Computed values

* AgY$_{4}$ (I4/mmm), neutral Ag$_{i}$ defect, 25 atoms/cell: MS-B86bl density of electronic states g(E) within roughly 0.4 eV on either side of the Fermi level 1.328 states/eV per atom
* NiYbSb half-Heusler: r²SCAN+SOC (remark: 4f moments left out) density of electronic states g(E) within roughly 0.4 eV on either side of the Fermi level 0.922 states/eV per atom, max. atomic spin moment m$_{s}$ 0.029 Bohr magnetons
* IrY$_{2}$Si$_{2}$ (C2/m), Ge$_{Si}$ defect (next to 1 Ir, 1 Si and 7 Y), site fraction 1/12: PBEsol (remark: doubtful: the average over energy may be far from the value at the Fermi level itself, and can even change the other way) density of electronic states g(E) within roughly 0.4 eV on either side of the Fermi level 0.588 states/eV per atom
* Ti$_{5}$B$_{6}$ (Cmmm), Nb$_{Ti}$ defect (site 3 of 3), site fraction 1/20: r2SCAN (remark: doubtful: the average over energy may be far from the value at the Fermi level itself, and can even change the other way) density of electronic states g(E) within roughly 0.4 eV on either side of the Fermi level 0.411 states/eV per atom
* Sn$_{5}$Ge$_{7}$ (P$\bar{4}$m2), P$_{Ge}$ defect (site 4 of 4), site fraction 1/14: HSE06 density of electronic states g(E) within roughly 0.4 eV on either side of the Fermi level 0.169 states/eV per atom
* Sr2MnPt7P3 (F222), B substituting for P (4-fold site), 1 in 6: r2SCAN density of electronic states g(E) within roughly 0.4 eV on either side of the Fermi level 0.408 states/eV per atom, spin polarization ratio near the Fermi energy 5.84 %, M$_{tot}$ per cell 9.796 Bohr magnetons, max. atomic spin moment m$_{s}$ 4.370 Bohr magnetons
* Ni$_{5}$Co$_{3}$ (Pmm2): r²SCAN+rVV10 density of electronic states g(E) within roughly 0.4 eV on either side of the Fermi level 1.040 states/eV per atom, spin polarization ratio near the Fermi energy -74.07 %, max. atomic spin moment m$_{s}$ 1.989 Bohr magnetons
* cubic Mn$_{7}$LaO$_{12}$, neutral Va$_{Mn}$ defect (4-fold site), 40 atoms/cell: HSE06 density of electronic states g(E) within roughly 0.4 eV on either side of the Fermi level 0.105 states/eV per atom, spin polarization ratio near the Fermi energy 100 %, M$_{tot}$ per cell 49 Bohr magnetons, max. atomic spin moment m$_{s}$ 3.676 Bohr magnetons
* AlGaPt$_{2}$Zr$_{2}$ (P$\bar{6}$m2), neutral Ga$_{Zr}$ defect, 36 atoms/cell: HSE06 (remark: doubtful: the cells may differ in a second way, such as a distortion that only some of them made, so their differences needn't come from the stated change) density of electronic states g(E) within roughly 0.4 eV on either side of the Fermi level 0.501 states/eV per atom
* NiPt$_{6}$Mn$_{2}$ (Fmmm): optB88-vdW (remark: not the ground state) density of electronic states g(E) within roughly 0.4 eV on either side of the Fermi level 0.949 states/eV per atom, spin polarization ratio near the Fermi energy 34.54 %, max. atomic spin moment m$_{s}$ 3.446 Bohr magnetons
* Al$_{2}$Ga$_{2}$AsSb$_{3}$ (P3m1): HSE06 density of electronic states g(E) within roughly 0.4 eV on either side of the Fermi level 0.028 states/eV per atom
* TaYGe (I4/mmm), neutral Ta$_{i}$ defect, 30 atoms/cell: r²SCAN+SOC density of electronic states g(E) within roughly 0.4 eV on either side of the Fermi level 0.647 states/eV per atom
* SnTi$_{4}$C$_{2}$Se (P$\bar{6}$m2), neutral Se$_{Ti}$ defect (site 1 of 2), 32 atoms/cell: HISS density of electronic states g(E) within roughly 0.4 eV on either side of the Fermi level 0.356 states/eV per atom
* Zr2Ag2In3Sn (Fmmm): PBEsol density of electronic states g(E) within roughly 0.4 eV on either side of the Fermi level 0.356 states/eV per atom, Voigt–Reuss–Hill shear modulus 50.98 GPa, Hill-averaged Young's modulus 131.1 GPa, highest phonon frequency at q = 0 for the cell used in the calculation 224.2 cm⁻¹, energy relative to the composition-weighted average of ZrAgIn$_{2}$ and ZrAgSn$_{2}$ in their P4/mmm forms -16.47 meV atom⁻¹, ν$_{H}$ 0.286
* In$_{4}$Ni$_{2}$Mg (R$\bar{3}$m), Co$_{Ni}$ defect, site fraction 1/8: LDA density of electronic states g(E) within roughly 0.4 eV on either side of the Fermi level 0.525 states/eV per atom
* GaPt$_{6}$Ba$_{2}$Ge (R$\bar{3}$m), K$_{Ba}$ defect, site fraction 1/6: BEEF-vdW density of electronic states g(E) within roughly 0.4 eV on either side of the Fermi level 0.393 states/eV per atom
* Sc$_{2}$TeS (P6$_{3}$/mmc), neutral Va$_{Sc}$ defect, 32 atoms/cell: HSE06 density of electronic states g(E) within roughly 0.4 eV on either side of the Fermi level 0.315 states/eV per atom
* Cu$_{3}$PdPt$_{2}$ (P4/mmm), neutral Va$_{Cu}$ defect (next to 4 Cu, 4 Pd and 4 Pt), 54 atoms/cell: PBEsol density of electronic states g(E) within roughly 0.4 eV on either side of the Fermi level 1.087 states/eV per atom
* Pd$_{9}$TaSb$_{2}$ (P4/mmm), Zn$_{Pd}$ defect (site 1 of 4), x_Zn = 5.56%: MS-B86bl density of electronic states g(E) within roughly 0.4 eV on either side of the Fermi level 0.598 states/eV per atom
* La$_{5}$Ca$_{3}$ (P4/mmm), neutral Va$_{La}$ defect (site 1 of 3), 32 atoms/cell: WC density of electronic states g(E) within roughly 0.4 eV on either side of the Fermi level 1.475 states/eV per atom
* Cu$_{3}$BaO$_{4}$ (Cmmm): r2SCAN density of electronic states g(E) within roughly 0.4 eV on either side of the Fermi level 0.051 states/eV per atom, spin polarization ratio near the Fermi energy 48.79 %, max. atomic spin moment m$_{s}$ 0.567 Bohr magnetons
* PdPt$_{3}$Ba$_{2}$Ge$_{4}$ (P$\bar{4}$m2), neutral Va$_{Ba}$ defect, 30 atoms/cell: HSE06 density of electronic states g(E) within roughly 0.4 eV on either side of the Fermi level 0.431 states/eV per atom
* Co$_{3}$V (Pm$\bar{3}$m), Pd$_{Co}$ defect, site fraction 1/24: PBEsol density of electronic states g(E) within roughly 0.4 eV on either side of the Fermi level 0.994 states/eV per atom
* Al$_{6}$Ta$_{5}$ (Cmmm): MS-PBEl density of electronic states g(E) within roughly 0.4 eV on either side of the Fermi level 0.502 states/eV per atom
* AlZn$_{2}$SrSi (I4mm), neutral Va$_{Si}$ defect, 25 atoms/cell: HSE12s density of electronic states g(E) within roughly 0.4 eV on either side of the Fermi level 0.266 states/eV per atom
* Cu$_{2}$Ca$_{3}$O$_{5}$ (Immm), F$_{O}$ defect (site 3 of 3), x_F = 10%: HSE06 (remark: doubtful: the average over energy may be far from the value at the Fermi level itself, and can even change the other way) density of electronic states g(E) within roughly 0.4 eV on either side of the Fermi level 0.149 states/eV per atom
* Heusler AlRu$_{2}$Nb, Sb$_{Ru}$ defect, site fraction 1/16: SOGGA density of electronic states g(E) within roughly 0.4 eV on either side of the Fermi level 0.457 states/eV per atom
* AlCu$_{2}$Pt$_{4}$Ru (P4/mmm): r2SCAN density of electronic states g(E) within roughly 0.4 eV on either side of the Fermi level 0.864 states/eV per atom
* In$_{2}$AuTi (P4/mmm), neutral Va$_{Ti}$ defect, 32 atoms/cell: HSE06 density of electronic states g(E) within roughly 0.4 eV on either side of the Fermi level 0.443 states/eV per atom
* CdTlSb (Pnma), neutral Cd$_{i}$ defect, 24 atoms/cell: HSE06 density of electronic states g(E) within roughly 0.4 eV on either side of the Fermi level 0.232 states/eV per atom
* ZrNi8Zn3 (P3m1): HISS density of electronic states g(E) within roughly 0.4 eV on either side of the Fermi level 0.495 states/eV per atom
* InIr$_{2}$Ti (I4/mmm), Hf$_{Ti}$ defect, x_Hf = 20%: vdW-DF-cx density of electronic states g(E) within roughly 0.4 eV on either side of the Fermi level 0.304 states/eV per atom